First-principles data

r²SCAN gives hexagonal CrN (P-6m2) a second-order elastic constant C11 of 473 GPa, a second-order elastic constant C12 of 74.4 GPa, a second-order elastic constant C13 of 59.8 GPa, a second-order elastic constant C33 of 768 GPa and a second-order elastic constant C44 of 146 GPa.
r2SCAN+U predicts that triclinic CrSn2O5 (P-1) has a second-order elastic constant C24 of 26.5 GPa, a second-order elastic constant C25 of -6.2 GPa, a second-order elastic constant C26 of 11.6 GPa, a second-order elastic constant C34 of 0.5 GPa, a second-order elastic constant C35 of 4.8 GPa and a second-order elastic constant C36 of 4.1 GPa.
r2SCAN+rVV10 predicts that BaLaAuSe3 (P21/m) has a second-order elastic constant C44 of 19.9 GPa, a second-order elastic constant C55 of 16.4 GPa, a second-order elastic constant C66 of 34.9 GPa, a second-order elastic constant C15 of -2.6 GPa, a second-order elastic constant C25 of -0.5 GPa and a second-order elastic constant C35 of -2.0 GPa.
r2SCAN+U gives tetragonal Sr2FeHfO6 (P4/mmm) a second-order elastic constant C11 of 326 GPa, a second-order elastic constant C12 of 88.8 GPa, a second-order elastic constant C13 of 86.6 GPa, a second-order elastic constant C33 of 327 GPa, a second-order elastic constant C44 of 92.9 GPa and a second-order elastic constant C66 of 92.5 GPa.